{"compound": "FeNiTi4", "system": "(110) surface slab, with a thickness of about 8 Å", "method": "GGA-PBEsol", "density of electronic states g(E) within roughly 0.2 eV on either side of the Fermi level [states/eV per atom]": 1.150}
{"compound": "Mg6NSi2", "space_group": "Fm-3m, no. 225", "system": "(111) surface plane, film 4.9 angstroms in thickness", "method": "BEEF-vdW", "surface energy [J/m²]": 0.83}
{"compound": "GaO4Rh", "space_group": "I4_1md, no. 109", "system": "(100) surface plane, film 9.5 angstroms in thickness", "method": "HSE06", "remark": "doubtful: it includes the strain energy of another functional's geometry", "surface energy [J/m²]": 1.18}
{"compound": "ordered Si0.5Ge0.5C", "space_group": "Cm, no. 8", "method": "PET-MAD-S 1.6+D3(BJ) (machine-learned potential)", "enthalpy of mixing ΔH_mix from the P63mc end members SiC and GeC [meV/atom]": 7.044}
{"compound": "La4PSb5Y2", "space_group": "P-1, no. 2", "method": "r²SCAN", "average volume per atom [Å3/atom]": 32.2}
{"compound": "Ti5Si3O", "space_group": "P63/mcm", "system": "neutral N interstitial, 36-atom cell, from the pure elements", "method": "r²SCAN", "energy of formation [eV]": -0.14}
{"compound": "HP2-S2Si", "space_group": "P2_1/c, no. 14", "method": "DD-r²SCANH", "computed width of the largest electronic gap close to E_F [eV]": 4.293, "computed gap between the highest occupied and lowest unoccupied levels [eV]": 4.293}
{"compound": "SrZn5", "space_group": "P6/mmm", "system": "K substituting for Sr, 1 in 6", "method": "HSE06", "density of electronic states g(E) within roughly 0.4 eV on either side of the Fermi level [states/eV per atom]": 0.339}
{"compound": "Ca2MoN3", "space_group": "P-1, no. 2", "method": "vdW-DF-C09", "remark": "doubtful: it includes the strain energy of another functional's geometry", "ΔH_f [eV per atom]": -1.33}
{"compound": "TaMnRuGa", "space_group": "F-43m", "system": "(110) surface, 4.3 Å film", "method": "HSE06", "density of electronic states g(E) within roughly 0.2 eV on either side of the Fermi level [states/eV per atom]": 0.289, "spin polarization near the Fermi level [%]": 34.41, "highest spin moment of any atom [μ_B]": 3.792}
{"compound": "LaMgRhSi2", "space_group": "I-4m2, no. 119", "system": "Sn-on-Si substitution (Sn_{Si}), 1 in every 10 substituted", "method": "MACE-MPA-0 (machine-learned potential)", "ΔE_sub [eV]": 0.66}
{"compound": "ordered Ta0.8Nb0.2Ir", "space_group": "P4/mmm, no. 123", "system": "Ti-on-Ta substitution (Ti_{Ta}) (site 2 of 2), 1 in every 16 substituted", "method": "r²SCAN+SOC", "remark": "doubtful: it includes the strain energy of another functional's geometry", "ΔE_sub [eV]": -0.41}
{"compound": "Br2Cl4Rb2V", "space_group": "I4/mmm, no. 139", "system": "(100) surface plane, film 10.6 angstroms in thickness", "method": "HSE06", "E_vac − E_CBM [eV]": 5.42}
{"compound": "vacancy-ordered double perovskite Rb2HfCl6", "space_group": "Fm-3m", "system": "(111) surface, 5.8 Å film", "method": "HSE06", "computed energy band gap [eV]": 5.71}
{"compound": "Ge2HfMoZr", "space_group": "Cmmm, no. 65", "method": "r²SCAN", "average distance between Zr and its 6 nearest neighbours [Å]": 2.782}
{"compound": "Cl2HRb3", "system": "(11-20) surface slab, ~9 Å thick ({110} of the parent cubic lattice)", "method": "HSEsol", "computed energy band gap [eV]": 3.63}
{"compound": "Cu13Pt2", "space_group": "P-1, no. 2", "system": "(100) surface plane, film 10.6 angstroms in thickness", "method": "HSE06", "E_vac − E_F [eV]": 4.39}
{"compound": "LaPSb5Y5", "space_group": "Cm, no. 8", "method": "PET-OMat-S (machine-learned potential)", "ΔH_f [eV per atom]": -1.23}
{"compound": "CsRbCaCl4", "space_group": "I4mm", "method": "PET-MAD-S 1.6 (machine-learned potential)", "incompressibility [GPa]": 19}
{"compound": "Ba6S8Zr", "space_group": "Fm-3m, no. 225", "system": "neutral vacant Ba site (Va_{Ba}), 30-atom supercell", "method": "MS1", "computed width of the largest electronic gap close to E_F [eV]": 2.301, "computed gap between the highest occupied and lowest unoccupied levels [eV]": 0.000}
{"compound": "VMo4GeSi2", "space_group": "I4/mcm", "system": "(101) surface, 10.8 Å film", "method": "r²SCAN", "surface energy [J/m²]": 2.24}
{"compound": "HoFe3B2", "space_group": "P6/mmm", "method": "r²SCAN", "remark": "doubtful", "average volume per atom [Å3/atom]": 11.4}
{"compound": "GeMnY", "system": "(001) surface slab, thickness t ≈ 14 Å (ordered-cell indices), Mg substitution at the outermost Y sites", "method": "GGA-PBEsol", "E_vac − E_F [eV]": 3.42}
{"compound": "B2La4N5", "space_group": "C2/m, no. 12", "system": "neutral vacant B site (Va_{B}), supercell size: 33 atoms, reference: pure elements", "method": "rSCAN", "remark": "doubtful: it includes the strain energy of another functional's geometry", "energy of formation [eV]": 3.26}